Calculations on neutral Cu at an interstitial site (Cuᵢ) in Zn₃Se₂Te [P3m1] (24-atom supercell) with r2SCAN meta-GGA (remark: doubtful) yield a total spin moment ms of the cell of 0.101 μ_B and a maximum local spin moment of 0.013 μ_B.
Calculations on Zr-site Cr (CrZr) in cubic zirconium(III) nitride (12.5% Cr doping) with MS-B86bl yield a near-Fermi-level density of states (DOS, window half-width ≈ 0.4 eV) of 0.386 states/eV per atom, a spin polarisation near the Fermi level of 7.78 %, a total spin moment ms of the cell of 2.211 μ_B and a maximum local spin moment of 2.430 μ_B.
With r²SCAN+D3(BJ)-ATM, we obtain for the (11-20) surface of Cd2Zn3Se5 [R3m] (8.2 Å film) an ionization energy of 5.99 eV.
Calculations on O-site S (SO) (site 1 of 3) in USeO₅ [P2₁/m] (1 of 20 replaced) with rVV10 yield a lattice constant a of 4.356 Å, a lattice constant b of 9.656 Å, a lattice parameter c of 5.582 Å, a mean shortest interatomic distance from the doping site of 2.210 Å and a relative change in volume per atom of 6.566 %.
Calculations on a sheet of Sb2AsS2 [C2/m] (3 layers) with HSE06+D3 yield a conduction band minimum below the vacuum level of 3.56 eV.
With DFT (PBEsol), we obtain for the (010) surface of Mg4La2PtAg [Amm2] (11.0 Å film) a WF of 3.30 eV.
Calculations on Ba₆Sr₅Ca [C2/m] with PET-OMat-S (machine-learned potential) yield a mean atomic volume of 58.2 Å³/atom.
Calculations on Pb substituting for Ag (next to 10 Ag and 2 Sn) in Ag5Sn [R32] (1 in 20) with r²SCAN+SOC yield a near-Fermi-level density of states (DOS, window half-width ≈ 0.4 eV) of 0.268 states/eV per atom.
With HSE06 hybrid DFT, we obtain for YPt₂Al (112̄0) [R3̄m] (4.3 Å thin film) a calculated band gap Eg of 0.00 eV.
Calculations on the (110) surface of TiVRuSn [F-43m] (11.1 Å film) with r²SCAN+D3(BJ) yield a WF of 4.34 eV.
Calculations on the (010) surface of HgZnS2 [Pna21] (15.9 Å film) with HSE06 hybrid DFT yield an ionization energy of 6.42 eV.
Calculations on RbNbI₂Cl₄ [P1̄] with DFT (PBEsol) yield an average I nearest-neighbor distance of 2.757 Å.
With DFT (PBEsol), we obtain for a neutral Cs-on-Sr antisite (CsSr) in Cs₂SrMgBi₂ [P4̄m2] (24-atom host supercell, chemical potentials taken from the elemental phases) a defect formation enthalpy ΔHf of 2.63 eV.
Calculations on ordered Mg₀.₅Hg₀.₅S (010) [Pmc2₁] (14.0 Å thin film) with HSE06 hybrid DFT yield a calculated minimum vertical band gap of 2.446 eV.
Calculations on Hf₂MoIn (110) [P4/mmm] (7.2 Å thin film) with r2SCAN meta-GGA yield a surface energy γ of 1.97 J m⁻².
Calculations on Zr₃FeCu (100) [C2/m] (11.8 Å thin film) with HSE06 hybrid DFT (remark: doubtful: it includes the strain energy of another functional's geometry) yield a surface energy γ of 1.76 J m⁻².